Simulation summary

Compound & System & Method & Remark & Result \\
\hline
amorphous multicomponent oxide with In, Ga and Zn cations in a mole ratio of 3:1:2 & O atom (bonded to 1 In, 1 Ga and 2 Zn at 1.83 to 2.52 Å), quenched, defect-free, sample ID 4 & r2SCAN with semicore states & such values missed their lab check; a learned potential made the glass & ¹⁷O quadrupolar coupling constant C_Q 2.62 MHz \\
antipolar Pbca ZrO2 co-doped with 6.25% Al and 6.25% Ga on the cation sublattice and charge-compensated by 3.12% vacancies on the O sublattice & zero external stress, random alloy modelled by one Zr28Al2Ga2O62 SQS & r2SCAN+rVV10 & - & cell volume normalized per cation site 33.03 Å^3 \\